First-principles data

[PBE+D3(BJ)] NbMo3S8 (Imm2), -1.6% [100] uniaxial strain: energy relative to the unstrained cell = 3.205 meV/atom, uniaxial stress, positive in tension = -3.489 GPa
[HSE06@PBE] SiO2 (Cc), 4 GPa: computed band gap = 7.8 eV; vs observed: SiO2 (α-quartz, P3121) at ambient pressure: band gap = 8.9 eV
[DFT (PBE)] Mg2Dy3Mn13 (C2/m): lattice constant a = 8.847 Å, lattice constant b = 5.176 Å, lattice constant c = 12.39 Å, β of the conventional cell = 102.9 °
[DFT (PBEsol)] InGa2Al3P6 (Pm), under biaxial strain of +1% in the (010) plane: longest distance from Ga to its first shell of neighbours = 2.393 Å, strain normal to the (010) plane = -0.597 %
[PET-OMAD-S (machine-learned potential)] AgPd6AuSn4 (C2/m), +2% (001) biaxial strain, out-of-plane dimension fixed: energy relative to the unstrained cell = 11.23 meV/atom, mean in-plane stress, positive in tension = 5.072 GPa
[Tersoff (force field)] ordered Ge0.25Si0.75 (P3m1), 8 GPa: volume = 19 Å³/atom
[DFT-LDA] tetragonal GeO2, 15 GPa: computed smallest direct gap = 2.244 eV; vs observed: GeO2 (rutile, P42/mnm) at ambient pressure: band gap = 4.68 eV
[SCC-DFTB (tight binding)] hcp Si (P63/mmc): density of states within about 0.4 eV of the Fermi level = 0.462 states/eV per atom